Calculated properties

Task: estimate the DD-PBE0 + transition-state theory with r2SCAN prefactors result for missing oxygen atom in the amorphous InGaZnO4 network (number of atoms: 168, sample index: 6) (remark: a learned potential made the glass; not checked against measurements).
Answer: activation energy Ea for diffusion of the defect with charge +2 between 100 and 400 °C 1.38 eV and log10 of the diffusion pre-exponential factor D0 in cm²/s, charge state +2, 100 to 400 °C -1.4